First-principles data

Task: estimate the hybrid DFT (HSE06) result for a neutral native Ga interstitial in Sr$_{2}$IrGa$_{2}$ [C2/m] (30-atom simulation cell, with respect to the elemental phases) (remark: doubtful: it includes the strain energy of another functional's geometry).
Answer: defect formation energy 0.6 eV

Task: estimate the DFT (LDA) result for a neutral native N interstitial in ScIn$_{6}$GaN$_{8}$ [Pm] (32 atoms per supercell).
Answer: theoretical gap between filled and empty levels 0.000 eV

Task: estimate the PBEsol+DMFT result for Br substituting for Cl in cubic perovskite TlMnCl3 [Pm-3m] (1 in 18).
Answer: largest lasting moment of a d shell in the paramagnet 4.857 μB and largest instantaneous moment of a d shell 4.871 μB

Task: estimate the r2SCAN+rVV10 result for a neutral N interstitial in Y2RhGa6 [P-3] (27-atom cell).
Answer: density of states within about 0.4 eV of the Fermi level 0.393 states/eV per atom

Q: What does BEEF-vdW give for the (11-20) surface of LuAuSi [P-6m2] (4.3 Å film) (remark: doubtful: it includes the strain energy of another functional's geometry)?
A: The surface energy is 1.3 J/m2.

Q: What does DFT (LDA) give for the (11-20) surface plane of Zr$_{3}$C [R-3m] (9.7 Å thin film)?
A: The density of states within about 0.2 eV of the Fermi level is 1.202 states/eV per atom.

Task: estimate the DFT (r2SCAN) result for a (10-10) film of Sc3Pt2 (about 12 Å thick, with Ag for the outermost Pt).
Answer: work function 3.8 eV

Q: What does sX-LDA give for the (001) surface plane of Rb$_{2}$CdF$_{4}$ [I4/mmm] (6.9 Å thin film)?
A: The electron affinity is 1.6 eV.

Task: estimate the DFT (r2SCAN) result for the (110) surface plane of Hf$_{3}$MnIr$_{2}$ [P4/mmm] (4.6 Å thin film).
Answer: surface energy 1.7 J/m2

Q: What does DFT (r2SCAN) give for neutral interstitial Cu in Pb$_{7}$Bi$_{4}$Se$_{13}$ [P-1] (48-atom simulation cell, with respect to the elemental phases)?
A: The defect formation energy is 1.1 eV.

Task: estimate the DFT-PBEsol result for the (111) surface plane of cubic TiAl$_{3}$ (11.4 Å thin film).
Answer: density of states within about 0.2 eV of the Fermi level 0.387 states/eV per atom

Q: What does DFT (r2SCAN) give for neutral interstitial O in Sc$_{3}$PTe [P-1] (30 atoms per supercell)?
A: The largest shift of a host atom is 0.193 Å.